crystal, space group, method, result, experiment
Ac2SeS2, P-3m1, HSE, computed E_g^dir 3.64 eV, -
pyrophyllite-1Tc (AlSi2O5(OH)), -, HSE, computed E_g^dir 7.76 eV, -
orthorhombic LiClO4, Cmcm, HSE, computed E_g^dir 7.98 eV, -
orthorhombic In2Te3, Imm2, HSE, computed E_g^dir 0.98 eV, In2Te3 (F-43m): smallest direct gap = 1.14 eV (298 K)
PbCdSe2, R-3m, HSE, computed E_g^dir 1.30 eV, -
rhombohedral Cu3PO4, R3c, HSE, computed E_g^dir 2.65 eV, -
orthorhombic Lu2OSe2, Pnma, r2SCAN+rVV10, computed E_g^dir 2.15 eV, -
trigonal Rb3AcV2O8, P-3m1, HSE, computed E_g^dir 5.20 eV, -
tetragonal GeP2, P-42_1m, DFT-LDA, computed E_g^dir 1.17 eV, -
CaBeSiO4, I-4, HSE, computed E_g^dir 7.45 eV; volumetric mass density 2.90 g cm⁻³; energy relative to the most stable decomposition products 16 meV atom⁻¹, -
orthorhombic Pb2CoVO5, Pnma, r2SCAN+U, computed E_g^dir 1.54 eV, -
hexagonal Cs3Th2Cl9, P6_3/mmc, r2SCAN+rVV10, computed E_g^dir 0.81 eV, -
trigonal LaCuCdAs2, P3m1, HSE, computed E_g^dir 1.30 eV; volumetric mass density 6.62 g cm⁻³; energy relative to the most stable decomposition products -9 meV atom⁻¹, -
rhombohedral CsWF7, R3, HSE, computed E_g^dir 6.45 eV, -
cubic Ra2CdWO6, Fm-3m, r2SCANh, computed E_g^dir 4.54 eV; volumetric mass density 9.34 g cm⁻³; energy relative to the most stable decomposition products -46 meV atom⁻¹, -
rhombohedral NiTeF6, R-3, r2SCAN+U, computed E_g^dir 3.91 eV, -